Computed values

We ran LAK on r2SCAN geometries on a Ga atom (bonded to 4 O; 3.92 Å from the defect) at an O vacancy with one H 3.9 Å away (charge -1; as H on metal; the missing O was bonded to 4 Zn; the metals nearest to the vacant site are Zn at 1.6 Å, Zn at 1.8 Å, Zn at 1.9 Å, Zn at 2.1 Å and Zn at 2.9 Å) in amorphous gallium zinc oxide with an atomic Ga:Zn ratio of 1:2 (remark: such values missed their lab check; a learned potential made the glass; it may ionize in a larger cell; metals trap two of the electrons, and in HSE06 such forms are almost never as stable as charge +1) and found that its ⁷¹Ga C_Q is 17.2 MHz.